Computed values

Within r2SCAN, Ga3SiCN3 (Pm) is found to have a bulk modulus K of 205 GPa.